Calculated properties

1. AgMn3I8 (C2/m): r²SCAN+U+rVV10 DOS at EF with SOC 0.53 per eV per atom
2. Ti4CSb2N (P-3m1): r2SCAN volume-normalized absorption cross section of a small nanosphere in water (400–700 nm) 17 μm²/μm³, volume-normalized absorption cross section of a small nanosphere in water (700–1350 nm) 5.1 μm²/μm³
3. MgCr2O2(PO4)2 (P1): r²SCAN+U mean atoms-in-molecules (AIM) basin volume for Mg 5.0 Å³, mean atoms-in-molecules (AIM) basin volume for Cr 6.8 Å³, mean atoms-in-molecules (AIM) basin volume for P 2.8 Å³, mean atoms-in-molecules (AIM) basin volume for O 14.1 Å³
4. CaRhSb2 (R3m): r²SCAN+rVV10 electric field gradient (EFG) Vzz at calcium nuclei -1.24 ×10²¹ V/m², EFG asymmetry parameter η at the Ca site 0.00, magnitude of the Ca quadrupole coupling constant 1.22 MHz, highest Ca NQR frequency 0.262 MHz, electric field gradient (EFG) Vzz at rhodium nuclei 2.47 ×10²¹ V/m², EFG asymmetry parameter η at the Rh site 0.00
5. Ba2Mg3Ga2 (C2/m): r2SCAN absorptive part of the interband relative permittivity at 0.5 eV 28, absorptive part of the interband relative permittivity at 0.75 eV 29, absorptive part of the interband relative permittivity at 1 eV 24, absorptive part of the interband relative permittivity at 1.25 eV 19, absorptive part of the interband relative permittivity at 1.5 eV 17, absorptive part of the interband relative permittivity at 2 eV 20
6. Pt4Cu3Ga2 (C2/m): r2SCAN shortest Cu–Cu distance 2.49 Å, nearest-neighbour bond length d(Cu–Ga) 2.53 Å, nearest-neighbour bond length d(Pt–Ga) 2.57 Å, nearest-neighbour bond length d(Pt–Cu) 2.60 Å
7. BaAu2ZnAl (I-4m2): r2SCAN cell volume per atom 23 Å3/atom
8. BaTa2Nb2O6 (P4/mmm): r2SCAN absorptive part of the interband relative permittivity at 3 eV 8.2, absorptive part of the interband relative permittivity at 5 eV 4.1